First-principles data

| compound | system | theory | remark | result |
|---|---|---|---|---|
| hafnon (hafnium silicate) | titanium on the hafnium site (TiHf), charge -1, spin 1/2, about D2d symmetry, nucleus: Si with 4 O at 1.61 to 1.63 Å, 3.6 Å from the atom with the most spin, mean of 4 alike | DFT-HSE06 | - | net spin on the atom (in its Voronoi cell) 0.002 electrons; net d spin on the atom (in its PAW sphere) 0.001 electrons |
| an As vacancy near the interface of pseudomorphic In0.5Ga0.5As on InP(001) | 6.6 Å into the In0.5Ga0.5As from interface 1, at a site bonded to 2 Ga + 2 In | DFT-HSE06 | one site in one model; one charge is only metastable; not converged with the cell's size; this method missed its lab check; includes rebonding | vertical level above valence band of In0.5Ga0.5As (charge -2 to -1) 0.68 eV; relaxation energy after the vertical transition (charge -2 to -1) 0.48 eV; mass-weighted displacement ΔQ between the charge states (-1/-2) 8.7 amu^½ Å |
| sigma-5 (210)[001] symmetric tilt grain boundary in fcc Al with H impurity | ground-state interstitial site, Γ = 1/0.89 atoms/nm² | DFT-r2SCAN | this method missed its lab check | segregation energy from an interstitial site in bulk Al (negative if bound) -0.36 eV |
| hydroxylated α-cristobalite SiO₂(101) with 4.9 single silanols per nm² | reaction O-Fe(C5H5)* + N2H4 → O-Fe(NHNH2)* + CpH (co-reactant's ligand exchange; following O-H* + FeCp2 → O-Fe(C5H5)* + CpH; the grafted Fe is bonded to one O and one OH of the surface), in-plane supercell area 1.63 nm² | r²SCAN+rVV10 | this method missed its lab check on barriers; a lower path may exist | activation barrier (from the adsorbed state) 1.44 eV; transition-state energy (relative to the separated reactants) 0.34 eV; reverse barrier (from the adsorbed products) 0.68 eV; overall barrier (largest rise from any state to a later one, desorption included) 1.84 eV |